ordered Hf0.5Zr0.5O2 [P-1], Rh_Hf, ordered structure, atoms exchanged with the bulk elements by HSE06 (remark: a hybrid suits this metal reservoir poorly; not checked against measurements) => formation energy with Fermi level in mid gap 9.07 eV, most stable charge with Fermi level in mid gap -1 e, formation energy with Fermi level at valence band top (charge +1) 9.08 eV, formation energy with Fermi level at valence band top (charge 0) 10.02 eV, formation energy with Fermi level at valence band top (charge -1) 11.79 eV, formation energy with Fermi level at valence band top (charge -2) 15.85 eV
beta-Si3N4 [P63/m], K on Si's site, with the pure elements as reservoirs by HSE06 (remark: not checked against measurements) => formation energy with Fermi level in mid gap 7.69 eV, most stable charge with Fermi level in mid gap -3 e, formation energy with Fermi level at valence band top (charge +1) 10.11 eV, formation energy with Fermi level at valence band top (charge 0) 10.77 eV, formation energy with Fermi level at valence band top (charge -1) 11.99 eV, formation energy with Fermi level at valence band top (charge -2) 13.66 eV
ordered Mg0.5Zn0.5O [Pmc21], F_i, ordered structure, atoms exchanged with the bulk elements by HSE06 (remark: a lower state may be missing; not checked against measurements) => formation energy with Fermi level in mid gap -0.55 eV, most stable charge with Fermi level in mid gap -1 e, formation energy with Fermi level at valence band top (charge -1) 1.39 eV
ordered In0.125Al0.875N [Cm], Se_N, ordered-alloy cell, site 2a, Al coordination number 4, mean distance to these Al atoms 1.94 Å, with elemental reference states as the atomic chemical potentials by HSE06 (remark: not checked against measurements) => formation energy with Fermi level in mid gap 1.81 eV, most stable charge with Fermi level in mid gap 1 e, formation energy with Fermi level at valence band top (charge +1) -0.46 eV
tellurobismuthite (Bi2Te3), Sr_Bi, μ_i = μ_i(pure element) for every species by rev-vdW-DF2 with HSE06 band edges (remark: not checked against measurements) => formation energy with Fermi level in mid gap -2.45 eV, most stable charge with Fermi level in mid gap -1 e
corundum-type Ga2O3, Ar_i, μ_i = μ_i(pure element) for every species by HSE06 (remark: a lower state may be missing; not checked against measurements) => formation energy with Fermi level in mid gap 9.31 eV, most stable charge with Fermi level in mid gap 2 e, formation energy with Fermi level at valence band top (charge +2) 4.68 eV, formation energy with Fermi level at valence band top (charge 0) 9.83 eV
ordered Mg0.75Cd0.25Te [P-43m], B_i, ordered structure, atoms exchanged with the bulk elements by HSE06 (remark: a lower state may be missing; not checked against measurements) => formation energy with Fermi level in mid gap 4.35 eV, most stable charge with Fermi level in mid gap 1 e, formation energy with Fermi level at valence band top (charge +3) 1.15 eV, formation energy with Fermi level at valence band top (charge +1) 2.98 eV, formation energy with Fermi level at valence band top (charge 0) 4.73 eV, formation energy with Fermi level at valence band top (charge -1) 6.91 eV
rutile GeO2, W_Ge, μ_i = μ_i(pure element) for every species by HSE06 (remark: a hybrid suits this metal reservoir poorly; not checked against measurements) => formation energy with Fermi level in mid gap -0.93 eV, most stable charge with Fermi level in mid gap 1 e, formation energy with Fermi level at valence band top (charge +2) -4.38 eV, formation energy with Fermi level at valence band top (charge +1) -2.82 eV
Pb2ZrTiO6 [R3m], Ir_Pb, Wyckoff 3a site with 9 O neighbours, mean distance 2.77 Å, under the most favourable growth conditions, Δμ_Ir = 0 eV and Δμ_Pb = -0.98 eV relative to the elemental phases by r²SCAN with HSE06 band edges (remark: a lower state may be missing; not checked against measurements) => formation energy with Fermi level in mid gap 2.51 eV
cadmoselite (CdSe), Pt_Cd, μ_i = μ_i(pure element) for every species by rev-vdW-DF2 with HSE06 band edges (remark: not checked against measurements) => formation energy with Fermi level in mid gap 2.69 eV, most stable charge with Fermi level in mid gap 0.00 e
rhombohedral Bi2Se3 [R-3m], H on Se's site, on the 6c site with 3 Bi neighbours at a mean 2.85 Å, with the pure elements as reservoirs by HSE06 (remark: not checked against measurements) => formation energy with Fermi level in mid gap 1.52 eV, most stable charge with Fermi level in mid gap 1 e, formation energy with Fermi level at valence band top (charge +1) 1.10 eV
ZrSiO4 [I41/amd], Se on O's site, with the pure elements as reservoirs by HSE06 (remark: not checked against measurements) => formation energy with Fermi level in mid gap 6.96 eV, most stable charge with Fermi level in mid gap 0.00 e, formation energy with Fermi level at valence band top (charge +4) -1.54 eV, formation energy with Fermi level at valence band top (charge +3) 0.54 eV, formation energy with Fermi level at valence band top (charge +2) 2.68 eV, formation energy with Fermi level at valence band top (charge 0) 6.96 eV
Zn4SeS3 [P-43m], Bi on Zn's site, an ordered alloy, with the pure elements as reservoirs by r²SCAN with HSE06 band edges (remark: not converged with the cell's size; not checked against measurements) => formation energy with Fermi level in mid gap 2.65 eV, most stable charge with Fermi level in mid gap 1 e
1T-HfS2 [P-3m1], Au_Hf, μ_i = μ_i(pure element) for every species by rev-vdW-DF2 with HSE06 band edges (remark: not checked against measurements) => formation energy with Fermi level in mid gap 6.13 eV, most stable charge with Fermi level in mid gap -1 e
zinc-blende ZnS [F-43m], Ag_i, μ_i = μ_i(pure element) for every species by r²SCAN with HSE06 band edges (remark: a lower state may be missing; not checked against measurements) => formation energy with Fermi level in mid gap 2.37 eV, most stable charge with Fermi level in mid gap 1 e
BN [F-43m], Pt_B, μ_i = μ_i(pure element) for every species by HSE06 (remark: a hybrid suits this metal reservoir poorly; not checked against measurements) => formation energy with Fermi level in mid gap 13.07 eV, most stable charge with Fermi level in mid gap 0.00 e, formation energy with Fermi level at valence band top (charge +2) 10.69 eV, formation energy with Fermi level at valence band top (charge +1) 11.30 eV, formation energy with Fermi level at valence band top (charge 0) 13.07 eV, formation energy with Fermi level at valence band top (charge -1) 16.64 eV